{"compound": "zincblende GaP", "system": "ε_biax = -0.75% in the (001) plane", "lab value": "unstrained GaP (zincblende, F-43m): hole mass 0.5 m_e (300 K)", "method": "PBE+rVV10L", "harmonic average of the effective mass of holes over crystal directions [m₀]": 0.205, "strain energy per atom [meV per atom]": 1.092, "half-trace of the in-plane stress tensor (compression negative) [GPa]": -1.036}
{"compound": "antifluorite Li2O", "system": "ε_biax = -2% in the (001) plane", "method": "LDA", "remark": "doubtful", "harmonic average of the effective mass of holes over crystal directions [m₀]": 1.307}